Calculated properties

HSE06 on r2SCAN geometries gives an H atom (neighbours Ga at 1.72 Å (which has 4 O), In at 1.97 Å (4 O); nearest O at 2.45 and 2.48 Å) at interstitial H (charge -1; as H on metal; nearest metals Ga at 1.7 Å, In at 2.0 Å, In at 2.7 Å, Ga at 3.1 Å and Ga at 3.1 Å) in amorphous InGaZnO<sub>4</sub> quenched at 270 K/ps (remark: such values missed their lab check, which had only other elements; a learned potential made the glass; usually not the lowest form at this charge) a NQCC C_Q for ²H of 0.075 MHz and a η<sub>Q</sub> of 0.06.